Relaxed structures from a DFT study of the aqueous equilibrium [Hg(SO4)(H2O)5] + SO4²⁻ ⇌ [Hg(SO4)2(H2O)4]²⁻ + H2O; ligand, in any protonation state: sulfate

They can include metastable forms and fragments. Learned potentials proposed many of the starting structures.

A dissolved species (8 H, 1 Hg, 12 O and 2 S atoms, charge -2, singlet), relaxed in B3LYP-D4 in a continuum of water:
23
pbc="F F F"
Hg 0.001 -0.011 0.007
O 0.363 -0.066 -2.293
S -0.462 -0.96 -3.198
O -0.012 -0.771 -4.582
O -1.895 -0.581 -3.047
O -0.271 -2.371 -2.762
O 2.182 0.151 0.789
S 2.541 1.069 1.943
O 2.185 2.462 1.56
O 3.979 0.946 2.209
O 1.742 0.658 3.131
O 0.04 -2.484 -0.104
O -0.673 -0.172 2.359
O -0.076 2.464 0.122
O -2.388 0.023 -0.499
H -1.327 0.525 2.528
H -2.798 -0.742 -0.062
H 0.736 2.599 0.684
H -0.104 -2.575 -1.085
H -0.825 2.715 0.684
H -0.774 -2.813 0.309
H -2.339 -0.218 -1.466
H 0.175 0.152 2.773

A dissolved species (6 H, 1 Hg, 11 O and 2 S atoms, charge -2, singlet), relaxed in B3LYP-D4 in a continuum of water:
20
pbc="F F F"
Hg 0.365 -0.029 0.225
O 0.765 1.797 -0.778
S 0.363 2.049 -2.253
O 0.774 3.42 -2.549
O 1.073 1.06 -3.091
O -1.101 1.871 -2.36
O 0.327 -1.785 1.384
S 0.736 -1.746 2.889
O 2.066 -1.132 2.977
O -0.279 -0.936 3.6
O 0.716 -3.144 3.326
O -0.796 1.347 2.199
O 1.296 -1.368 -1.872
O -1.946 -0.252 -0.89
H -1.73 1.363 1.939
H -0.713 0.582 2.819
H 0.575 -1.95 -2.157
H 1.231 -0.573 -2.454
H -1.786 0.486 -1.529
H -1.935 -1.06 -1.426

A dissolved species (4 H, 1 Hg, 10 O and 2 S atoms, charge -2, singlet), relaxed in B3LYP-D4 in a continuum of water:
17
pbc="F F F"
Hg 0.487 -0.188 0.262
O 1.73 0.89 -0.996
S 2.298 0.24 -2.305
O 2.973 -1.005 -1.927
O 1.148 -0.016 -3.197
O 3.203 1.249 -2.853
O 0.331 -0.138 3.637
S -0.882 -0.724 3.06
O -0.496 -1.345 1.672
O -1.41 -1.848 3.832
O -1.911 0.305 2.804
O -1.175 1.82 0.651
O -0.909 -1.104 -1.77
H -1.833 1.74 -0.057
H -1.691 -0.531 -1.817
H -1.587 1.388 1.437
H -0.277 -0.733 -2.432

A dissolved species (4 H, 1 Hg, 10 O and 2 S atoms, charge -2, singlet), relaxed in B3LYP-D4 in a continuum of water:
17
pbc="F F F"
Hg -0.055 1.094 1.376
O 0.872 -1.411 0.682
S 0.357 -2.151 -0.474
O -1.069 -1.883 -0.704
O 0.674 -3.569 -0.458
O 1.135 -1.603 -1.747
O -0.525 1.494 -0.591
S 0.561 2.014 -1.581
O 1.159 3.224 -1.017
O 1.578 0.939 -1.708
O -0.152 2.243 -2.836
O 0.379 0.776 3.316
O -2.347 -0.361 1.205
H -2.412 -0.886 2.017
H 0.567 1.644 3.709
H -1.963 -0.974 0.536
H 1.241 -0.592 -1.724

A dissolved species with 12 outer waters (32 H, 1 Hg, 24 O and 2 S atoms, charge -2, singlet), relaxed in B3LYP-D4 in a continuum of water:
59
pbc="F F F"
Hg -0.508 -0.061 -0.391
O -0.616 0.368 -2.7
S -1.71 -0.227 -3.541
O -1.536 0.2 -4.935
O -3.024 0.221 -3.011
O -1.619 -1.719 -3.435
O 1.84 0.165 -0.027
S 2.362 0.943 1.139
O 1.875 2.342 1.061
O 3.836 0.905 1.13
O 1.844 0.31 2.395
O -0.654 -2.382 -0.929
O -0.744 -0.483 1.998
O -0.688 2.307 0.112
O -3.047 -0.068 -0.283
H -1.379 0.225 2.243
H -3.226 -1.027 -0.13
H 0.195 2.478 0.519
H -0.911 -2.307 -1.878
H -1.337 2.293 0.849
H -1.494 -2.66 -0.488
H -3.21 0.082 -1.244
H 0.141 -0.184 2.315
O 1.778 1.511 4.876
H 1.803 1.038 4.011
H 0.906 1.305 5.246
O 1.884 3.876 3.39
H 1.803 3.148 4.048
H 1.861 3.395 2.533
O -2.655 1.538 1.904
H -3.388 1.919 2.41
H -3.054 1.037 1.157
O -3.861 -3.199 -2.672
H -4.572 -2.554 -2.89
H -3.051 -2.74 -2.99
O 4.926 -1.689 1.549
H 4.174 -2.045 2.069
H 4.639 -0.773 1.352
O 2.538 -2.318 2.954
H 2.252 -1.389 2.796
H 2.663 -2.378 3.913
O 4.477 4.72 3.401
H 3.531 4.423 3.457
H 4.888 4.401 4.219
O 0.631 -0.94 -6.36
H 0.674 -1.782 -5.858
H -0.107 -0.468 -5.922
O 5.396 3.248 1.194
H 4.828 2.451 1.174
H 5.088 3.755 1.978
O -3.227 -2.794 -0.09
H -3.569 -3.042 -0.993
H -3.655 -3.384 0.548
O -5.459 -1.019 -3.384
H -4.619 -0.512 -3.295
H -6.034 -0.673 -2.685
O 0.424 -3.161 -4.613
H 0.018 -3.943 -5.016
H -0.322 -2.683 -4.181

A dissolved species with 12 outer waters (30 H, 1 Hg, 23 O and 2 S atoms, charge -2, singlet), relaxed in B3LYP-D4 in a continuum of water:
56
pbc="F F F"
Hg 0.359 0.816 1.076
O 0.776 2.988 0.742
S 0.771 3.604 -0.648
O 1.072 5.032 -0.508
O 1.802 2.916 -1.469
O -0.571 3.395 -1.25
O 1.024 -1.204 1.631
S 0.978 -1.791 3.034
O 1.912 -1.081 3.905
O -0.423 -1.638 3.537
O 1.313 -3.222 2.889
O -1.162 0.958 2.991
O 1.649 0.228 -1.029
O -1.544 0.996 -0.47
H -2.045 0.88 2.554
H -1.002 0.065 3.376
H 0.91 -0.167 -1.558
H 1.784 1.145 -1.364
H -1.34 1.884 -0.85
H -1.273 0.326 -1.16
O -0.571 -0.828 -2.141
H -0.913 -0.691 -3.057
H -0.896 -1.685 -1.772
O 2.545 -3.941 0.433
H 2.114 -3.695 1.276
H 2.926 -3.099 0.098
O -1.327 0.049 -4.602
H -2.274 0.02 -4.804
H -1.137 0.999 -4.385
O -1.313 -3.014 -0.713
H -1.932 -3.668 -1.072
H -1.726 -2.703 0.134
O -1.432 -3.007 5.709
H -2.338 -3.25 5.466
H -1.101 -2.478 4.947
O 0.477 -4.969 4.962
H 0.829 -4.424 4.228
H -0.238 -4.405 5.326
O -3.358 0.457 1.426
H -4.239 0.854 1.36
H -2.857 0.728 0.616
O 3.67 -1.532 -0.47
H 2.972 -0.879 -0.719
H 4.216 -1.633 -1.263
O -2.42 -2.177 1.646
H -2.853 -1.3 1.56
H -1.719 -2.035 2.319
O 1.892 3.608 -4.126
H 1.978 3.302 -3.192
H 2.663 3.252 -4.593
O 1.574 6.253 -3.061
H 1.399 5.918 -2.159
H 1.74 5.438 -3.576
O -0.744 2.64 -3.97
H 0.159 2.909 -4.246
H -0.754 2.857 -3.013
